DFT results

Calculations on the transformation of Br2 plus Ga(OH)2(PH2)(H2O) into PH2Br plus GaBr(OH)2(H2O) under aqueous conditions (1 M undissociated species in pure water, implicit solvent only) with ωB97M-V/C-PCM//B3LYP-D4 (remark: checked against only a few measurements) yield a Gibbs energy of reaction at 25 °C of -205.3 kJ/mol.